First-principles data

GGA-PBEsol predicts that the F atom at the [11̄00]-axis symmetric tilt grain boundary on the (112̄3) plane of hcp Ru (1 solute atom per 0.83 nm²) (remark: the same calculation in r2SCAN missed its lab check) has an impurity segregation energy from substitutional solution in bulk ruthenium, energetically most favourable site (negative if bound) of -2.08 eV.